Calculated properties

1. Ta₄Ti₃ZrSi₄ [I4mm, #107]: optB88-vdW computed band gap Eg 0.00 eV
2. Ga₂Mg₃O₆ [R3m, #160], biaxially strained by -2.4% in the (0001) plane, cell otherwise fixed: HSE06 computed band gap Eg 4.70 eV